| compound | functional | remark | result |
|---|---|---|---|
| ZrSiO4(110) with a Mg(10-11) overlayer | r2SCAN+rVV10 | - | closest atomic contact across the interface 1.96 Å; interface dipole Δ -0.16 eV |
| InAs(110)/Tm interface | r2SCAN with HSE06 band edges | this method failed a lab check: a barrier's change between two contacts on one III–V crystal; this method failed a lab check: a barrier's change between two nitrides or other such compounds on Si or Ge; 4f levels left out | n-type Schottky barrier height -0.46 eV; p-type Schottky barrier height 0.71 eV |
| Bi2Te3(0001) with an InSb(111)A overlayer | r2SCAN+rVV10 | - | work of separation W_sep 0.40 J m-2; closest atomic contact across the interface 3.12 Å |
| Si(111)/SrSi interface, with Se segregated at the interface | r2SCAN | - | energy per unit interface area -0.24 J m-2 |